First-principles data

Compound	Case	Functional	ΔZPE (adsorbed reactants → transition state) [eV]	Zero-point energy correction to the transition-state energy relative to the separated reactants [eV]	ZPE correction to E_ads (before reaction) [eV]	Zero-point vibrational energy (ZPVE) correction to the energy of reaction, from separated reactants to separated products [eV]
2×1-reconstructed Si(100) surface with each dimer atom capped by a single hydrogen atom	reaction Si-H* + SiH3Me → Si-SiH2Me* + H2 (ligand exchange on a hydrogen-ended surface), cell area 1.18 nm²	r2SCAN+rVV10	-0.05	-0.05	0.01	-0.12